{"compound": "bare Ir(111)", "system": "loss peak (mostly the umbrella of CH3 bonded to N) in the infrared difference spectrum (after less before, reacting groups only, field normal to the surface, 20 cm-1 line width) of the step SiMe3* → SiMe2* + Me* (earlier: SiMe3(NMe2) dissociates at its bond to NMe2), 1.0 nm² cell", "method": "r2SCAN+rVV10", "remark": "not checked against measurements; the product may have lower forms", "IR int. loss (normalized per cell, height-matched single line) [km/mol]": 2.2}
{"compound": "C", "space_group": "Fd-3m", "system": "Sn on C's site next to a vacancy of C, charge 0, spin 1, about D3d symmetry, nucleus: C with 4 C at 1.52 to 1.55 Å, 2.4 Å from the atom with the most spin, mean of 12 alike", "method": "HSE06", "¹³C hyperfine tensor eigenvalue with the smallest absolute value [MHz]": 3.52, "¹³C hyperfine principal value A_2 (intermediate in magnitude) [MHz]": 3.60, "largest-magnitude principal component of the carbon-13 HFC tensor [MHz]": 7.10, "part of the ¹³C hyperfine constant a_iso due to core-electron spin polarization [MHz]": -1.11}
{"compound": "bixbyite Y2O3", "system": "Zr atom occupying an Y lattice site (Zr_Y), on the Y site with 6 O neighbours at a mean 2.28 Å, net spin 1 μB at charge 0 and 0 μB at charge -1, in a metastable form at charge 0", "method": "DD-r2SCAN", "remark": "the host also self-traps holes; such values missed their lab check", "PL FWHM (0 K, hole capture, initial charge -1) [eV]": 0.50}
{"compound": "Si at the coincidence interface of Ir(111) with TiN(001)", "system": "one solute atom per 1.02 nm², matched at 16:11 surface cells, rotated by 4.3°, TiN strained by 3.6% and 0.3%", "method": "r²SCAN", "remark": "this method missed its lab check; an idealized interface, with no sites tried inside the TiN", "Rice-Wang change in work of separation per solute atom, solute on the TiN fracture surface (negative if embrittling) [eV]": 1.68, "change in work of separation per unit area, solute on the TiN fracture surface [J/m2]": 0.26}
{"compound": "C2H6 adsorbed on amorphous Al2O3 with 7.2 F per nm²", "system": "coverage 0.90 per nm², intact", "method": "RPBE-D3//r2SCAN+rVV10", "remark": "not checked against measurements; one small patch, and a learned potential made the glass; the surface is metastable, as it has a lower form", "adsorption energy (negative if bound) [eV]": -0.32}
{"compound": "gallium zinc oxide (amorphous, 1 Ga per 2 Zn)", "system": "Zn atom (bonded to 4 O at 1.92 to 2.22 Å), defect-free, quenched sample 6", "method": "r²SCAN", "remark": "such values missed their lab check; a learned potential made the glass", "QCC C_Q for Zn-67 [MHz]": 26.1, "quadrupolar asymmetry": 0.83}
{"compound": "Rh(acac)(CO)2 adsorbed on Rh(100)", "system": "acac: acetylacetonate", "method": "detailed balance with unit sticking on r2SCAN+rVV10//rev-vdW-DF2", "remark": "the same calculation in rev-vdW-DF2 missed its lab check on binding energies", "log10 k_des (s⁻¹) at 200 °C": -32.2, "log10 k_des (s⁻¹) at 300 °C": -23.1, "log10 k_des (s⁻¹) at 400 °C": -16.7}
{"compound": "protonolysis reaction IrCl3(g) + HCOOH(g) → Ir(HCOO)Cl2(g) + HCl(g)", "method": "r2SCAN-D4//ωB97X-D3(BJ)", "remark": "the same calculation in ωB97M-V missed its lab check on activation energies; strong spin-orbit coupling is left out", "H(TS) − H(separated reactants) at 298 K on the triplet (S = 1) surface [kJ/mol]": -14.6}
{"compound": "a shorted capacitor of tetragonal (P4mm) PbZr0.5Ti0.5O3 (001) between V(001) electrodes", "system": "16 cation planes thick, ending in (Zr,Ti)O2 below and PbO above, ordered alloy, bcc V strained to fit the film, single domain, polarized away from the top interface", "method": "PBEsol on r2SCAN+rVV10 geometries", "remark": "not checked against measurements; the electrode is strained by up to 5.3%; an interface reacted; carriers spilled into the film in r2SCAN+rVV10, so barriers and fields reflect a pinned band edge, not the interface", "out-of-plane electric field E_z inside the film (negative if antiparallel to P) [MV/cm]": -4.3}
{"compound": "alpha-Ga2O3", "system": "Li atom occupying a Ga lattice site (Li_Ga), with the pure elements as reservoirs", "method": "rev-vdW-DF2 with HSE06 band edges", "remark": "not checked against measurements", "formation energy with the Fermi level at midgap [eV]": 2.27, "energetically most favorable charge state, Fermi level halfway between VBM and CBM [e]": -2}
{"compound": "Hf0.5Zr0.5O2 + 3.12 at.% Ba (cation basis), orthorhombic Pbca, antipolar, with 1.56% of O sites empty to balance the dopant charge", "system": "clamped to the polar phase's (001) plane at -2% biaxial strain, in its own lowest orientation, one quasi-random Zr16Hf15BaO63 cell", "method": "HSE06 on r2SCAN+rVV10 geometries", "remark": "not checked against measurements", "calculated band gap (counting any defect levels) [eV]": 5.5}
{"compound": "antipolar orthorhombic Pbca Hf0.5Zr0.5O2 with 1.56% uncompensated O vacancies on the O sites", "system": "clamped to the polar phase's (001) plane at +2% biaxial strain, in its own lowest orientation, one quasi-random Hf16Zr16O63 cell", "method": "PBEsol", "remark": "not checked against measurements", "shortest edge length of the pseudo-cubic unit cell [angstrom]": 4.924, "intermediate edge length of the pseudocubic cell [angstrom]": 5.135, "longest pseudocubic lattice constant [angstrom]": 5.345}
{"compound": "atomic C adsorbed on Si-terminated NbSi2(10-12) precovered with 13.7 Si per nm²", "system": "1.53 nm² cell", "method": "rev-vdW-DF2", "remark": "the layer has a lower arrangement that the search missed", "nearest surface Si distance from adsorbate C [angstrom]": 1.86}
{"compound": "gallium zinc oxide (amorphous, 1 Ga per 5 Zn)", "system": "H atom (neighbours Zn at 1.68 Å (which has 3 O), Zn at 1.68 Å (3 O); nearest O at 2.83 and 2.91 Å) at an O vacancy holding one H (charge 0; as H on metal; the missing O was bonded to 4 Zn; nearest metals Zn at 2.0 Å, Zn at 2.0 Å, Zn at 2.1 Å, Zn at 2.3 Å and Zn at 3.5 Å)", "method": "r²SCAN", "remark": "not checked against measurements; a learned potential made the glass; it may ionize in a larger cell; this form is never the stable one in HSE06", "isotropic ¹H HFCC [MHz]": 68.6, "¹H hyperfine interaction along the principal axis of weakest coupling [MHz]": 64.8, "¹H A-tensor principal value (middle by absolute value) [MHz]": 65.6, "principal hyperfine parameter A_ii of ¹H (largest in magnitude) [MHz]": 75.5}
{"compound": "gas-phase dissociative electron attachment e⁻ + CoCp(C2Me2) → Co(C2Me2)⁻ + Cp", "system": "C2Me2: 2-butyne", "method": "PBE0-D3(BJ)//ωB97X-D3(BJ)", "remark": "not checked against measurements; a ground state's spin is unsure", "thermodynamic threshold energy at 0 K [eV]": 3.43}
{"compound": "interstitial Ti in amorphous HfO2", "system": "charge +4, mean over cells", "method": "PBEsol on r2SCAN geometries", "remark": "not checked against measurements; a learned potential made the glass; a saddle is unconfirmed; a lower path may be missing; may be too low, as a lower state was found", "migration barrier over 10 Å from the lowest-energy site [eV]": 3.61}
{"compound": "4H-SiC", "system": "complex formed by a Be atom occupying a Si lattice site and the H interstitial (Be_Si–H_i), in its lowest form at each charge", "method": "HSE06", "remark": "not checked against measurements", "formation energy change ΔE_form at the VBM for defect charge -1 and a -1.5% hydrostatic change in cell volume [meV]": 59, "formation energy change ΔE_form at the VBM for defect charge -1 and a +1.5% hydrostatic change in cell volume [meV]": -63, "formation enthalpy change of the defect in charge state -1 with -2% equibiaxial strain in the (001) plane, Fermi energy at the valence-band edge [meV]": -106, "formation enthalpy change of the defect in charge state -1 with +2% equibiaxial strain in the (001) plane, Fermi energy at the valence-band edge [meV]": -96, "ΔE_form (-1% strain, uniaxial stress ∥ [100], q = -1, E_F at VBM, most stable orientation) [meV]": -72, "ΔE_form (+1% strain, uniaxial stress ∥ [100], q = -1, E_F at VBM, most stable orientation) [meV]": -37}
{"compound": "SiH2(NMe2)2 adsorbed on Si(111), with one H on each top Si atom", "system": "coverage 0.87 per nm², intact", "method": "HSE06-D3//r2SCAN+rVV10", "remark": "not checked against measurements", "adsorption energy (negative if bound) [eV]": -0.51}
{"compound": "amorphous In-Ga-Zn oxide (In:Ga:Zn = 2:3:1)", "system": "In atom (bonded to 6 O; 3.12 Å from the defect) at an O vacancy holding two H (charge 0; as two H on metals; the missing O was bonded to 1 In and 2 Ga; nearest metals In at 1.9 Å, Ga at 2.0 Å, Ga at 2.5 Å, Ga at 3.2 Å and Ga at 3.6 Å)", "method": "r²SCAN", "remark": "not checked against measurements; a learned potential made the glass; includes a lasting rearrangement of the glass; with the core hole its sign may differ", "initial-state contribution to the In 1s binding energy shift from the average over In atoms in the defect-free film [eV]": 0.08, "In 1s binding energy shift in the initial-state approximation, relative to the same atom without the defect [eV]": 0.34}
{"compound": "reaction Mo((CH3)3CN)2(N(CH3)2)2* → Mo((CH3)3CN)2(CH3NCH2)(N(CH3)2)* + H* on Si-terminated tetragonal MoSi2(112) precovered with 19.4 Mo per nm²", "system": "1.65 nm² cell", "method": "rev-vdW-DF2", "remark": "this method missed its lab check on clean surfaces' barriers; an adsorbed state may be short-lived; only an estimate, as no saddle converged", "barrier height from the adsorbed reactant to the transition state [eV]": 0.29}
{"compound": "uncovered (110) face of molybdenum", "system": "band of the wag of CH2 bonded to C and two Mo (mixed with the wag of CH2 bonded to C and three Mo; one mode per cell) at the reacting site after the step Et* → CH2=CH2* + H* (earlier: Et is adsorbed alone), 1.1 nm² cell", "method": "PBEsol", "remark": "not checked against measurements; the product may have lower forms", "IR intensity per cell with the field normal to the surface [km/mol]": 3.1}
{"compound": "HfO2:(Mg,Nb) in the polar Pca2₁ phase, on 6.25% and 12.5% of cation sites respectively", "system": "stress-free, one quasi-random Hf26Nb4Mg2O64 cell, uniform polarization reversal with oxygen crossing the cation planes, through Pbcm", "method": "r2SCAN+rVV10", "remark": "not checked against measurements", "energy barrier for polarization reversal [meV per formula unit]": 158.7, "energy offset of the reversed-polarization state from the starting state, without dopant migration [meV per formula unit]": 4.8, "ferroelectric polarization P_s along c, half of the total reversal 2P_s [μC cm⁻²]": 69.5}
{"compound": "Ru2Al3", "space_group": "#139", "system": "vanadium atom occupying an Al lattice site, the lowest of the inequivalent sites", "method": "r²SCAN", "remark": "not checked against measurements", "V impurity formation energy, referenced to bulk V and bulk Al [eV]": 0.35}
{"compound": "O vacancy near the interface of a Hf0.5Zr0.5O2 and SiO2 bilayer on Si(001), Hf0.5Zr0.5O2 outermost", "system": "0.6 Å into the amorphous SiO2 from interface 2, the first interface of SiO2 with Hf0.5Zr0.5O2, at a site bonded to 2 Si, Fermi level at the VBM of Si, against O2 molecules", "method": "HISS", "remark": "one site in one model; not checked against measurements", "E_form(q = 0) [eV]": 5.57}